Calculated properties

With DFT-r2SCAN, we obtain for cubic Eu3Sb5O12 (I-43m) a magnetization M of 0.90 μ_B/atom.
Calculations on Cs4RbF6 (R-3c) with DFT-r2SCAN yield a magnetization M of 0.09 μ_B/atom.